First-principles data

We ran DFT-PBE on FePtNi2 in No. 12 and found that its mean distance between the iron site and the 12 closest atoms is 2.598 Å.